According to DFT-PBEsol, intermetallic AgPt (P4/mmm, tetragonal) (remark: doubtful: the cell and its end members may not have kept one structure) has an alloy formation energy referenced to the Fm-3m phases of platinum and silver of 61.30 meV per atom.